crystal	symmetry	system	functional	remark	result	expt.
Al3PAsSb	Cm	-	DFT (r2SCAN)	-	m_e* 0.33 m0	-
LuCoPO	P4/nmm	-	r2SCAN+rVV10	-	calculated VBM–CBM gap 0.00 eV	-
InAlCdO4	Imma	-	DFT (r2SCAN)	-	density ρ 6.247 g/cm3; avg. NN distance r_NN 2.003 Å; lattice parameter a 6.002 Å; unit-cell edge length b 6.358 Å; c-axis lattice parameter 8.866 Å; mean nearest-neighbour (NN) distance of aluminum for a coordination number of 6 1.958 Å	-
wurtzite AlN	P63mc	-	DFT (PBEsol)	-	modulus of rigidity (Hill average) 119.7 GPa; E_VRH 299.9 GPa; C11 381.2 GPa; C12 137.8 GPa; C13 107.5 GPa; C33 355.5 GPa	shear modulus = 126 GPa (ceramic, hot-pressed), Young's modulus = 320 GPa (ceramic, 170 W/m/K grade substrate), C11 = 410 GPa (wurtzite, 300 K), C12 = 149 GPa (wurtzite, 298 K), C13 = 99 GPa (wurtzite, 298 K), C33 = 395 GPa (hexagonal, single crystal, 298 K)
RuPbTeO6	P312	-	DFT (PBEsol)	-	highest spin moment of any atom 1.181 μB	-
Cu2SrBa3O4Se2	I4mm	-	DFT-LDA	doubtful: it includes the strain energy of another functional's geometry	Ba2CuO2Se–Sr2CuO2Se mixing energy (P4/mmm endmembers as reference) 5.252 meV/atom	-
CuInSe2	R3m	-	TM	-	density of states N(E) averaged over approximately E_F ± 0.2 eV 0.105 states/eV per atom	-
Cd4HgSTe4	R3m	+1.6% biaxial strain in the (0001) plane	hybrid DFT (HSE06)	-	V/N 33.9 Å3/atom	-
HgCd2S2Te	I-4m2	-	SevenNet-l3i5 (machine-learned potential)	-	lowest optical-branch frequency at the BZ center (negative for an imaginary mode) 33.47 cm^-1	-
GaCu2Zr	Fm-3m	-	r2SCAN+SOC	-	V/N 14.8 Å3/atom	-
Y2TeSe3	P-4m2	-	MS1	doubtful: it includes the strain energy of another functional's geometry	formation enthalpy -1.55 eV atom⁻¹	-
PbPdF6	R-3	+2% biaxial strain in the (0001) plane	evGW0@r2SCAN	-	calculated VBM–CBM gap 5.05 eV	-
3R-CuLaO2	-	-2.4% biaxial strain in the (0001) plane	PBEsol+U	-	energy relative to the unstrained structure 12.01 meV/atom; mean in-plane normal stress in the tension-positive convention -4.497 GPa	-
HfSc3Pd2Au6	I4mm	-	DFT (r2SCAN)	-	formation enthalpy -0.85 eV atom⁻¹	-
ZnHg2BeTe4	R3m	+2.4% biaxial strain in the (10-10) plane	MACE-MPA-0 (machine-learned potential)	-	energy relative to the unstrained structure 7.622 meV/atom; mean in-plane normal stress in the tension-positive convention 1.588 GPa	-
AuLuOS	Cmme	-	r2SCAN+D3(BJ)	-	calculated VBM–CBM gap 0.50 eV	-
GaFe2Y2	Immm	-	DFT (PBEsol)	-	formation enthalpy -0.23 eV atom⁻¹	-
Al2Ga3In2P7	R3m	-	DFT (PBEsol)	-	C13 41.82 GPa; C33 157.8 GPa; C44 36.94 GPa; polycrystalline Poisson's ratio ν (Hill average) 0.270; empirical Vickers hardness estimate 6.449 GPa; longitudinal sound velocity v_l (polycrystalline) 5.911 km s⁻¹	-
ZnGe4O9	C2	-	rigid-ion Morse (force field)	doubtful: it relaxed to a cell whose proportions differ from the given one's by over 8%	V/N 13.0 Å3/atom	-
CaCoF6	R-3m	on the lattice of BaCoF6	DFT (r2SCAN)	-	avg. NN distance r_NN 1.983 Å; mean distance d_avg of the 12 nearest atoms from the Ca site 2.810 Å	-
CdAu2I4	P-42m	on the lattice of Ag2CdI4	DD-RSH-CAM	-	calculated smallest valence-to-conduction band gap at the same k-point 2.562 eV	-
CoIr3Sb4Te4	R3	-	hybrid DFT (HSE06)	-	lattice parameter a 8.996 Å; c-axis lattice parameter 11.04 Å; density ρ 10.51 g/cm3; avg. NN distance r_NN 2.608 Å; shortest center-to-vertex distance in the Te coordination polyhedron 2.594 Å; d_max from Te to its first coordination shell 2.800 Å	-
RhNa2	Fm-3m	at 1 GPa	DFT (r2SCAN)	-	lowest optical-branch frequency at the BZ center (negative for an imaginary mode) 155.6 cm^-1	-
SnCd2GeP4	I-4	+1.2% biaxial strain in the (100) plane	DFT (r2SCAN)	-	lowest optical-branch frequency at the BZ center (negative for an imaginary mode) 62.65 cm^-1	-
Co2LuLaSi2	Imma	-	PBEsol+DMFT	-	calculated VBM–CBM gap 0.00 eV	-
CaPbHf2O6	Imm2	+3% biaxial strain in the (100) plane, other dimensions held	hybrid DFT (HSE06)	-	calculated VBM–CBM gap 4.45 eV	-
AlNaRb2F6	Fm-3m	on the lattice of K2NaAlF6	mBJ	doubtful	hole conductivity effective mass (directional harmonic mean) 5.601 m0	-
SnCdLi2S3Se	Cm	-	DFT (PBEsol)	-	Debye temperature (elastic) 234.9 K	-
HgCdSeTe	Pm	+1.6% uniaxial strain along [001]	DFT (PBEsol)	-	energy relative to the unstrained structure 0.958 meV/atom; stress along the uniaxial loading direction (positive for tension) 0.632 GPa	-
W2InKO8	P-3m1	on the lattice of RbInW2O8	DFT (r2SCAN)	without LO-TO splitting	highest optical phonon frequency at Γ 1010 cm^-1	-
Mg2Cd3STe4	R3m	-	DFT (PBEsol)	-	V/N 31.7 Å3/atom	-
RhRu	P4/nmm	-	revTPSS	-	V/N 13.6 Å3/atom	-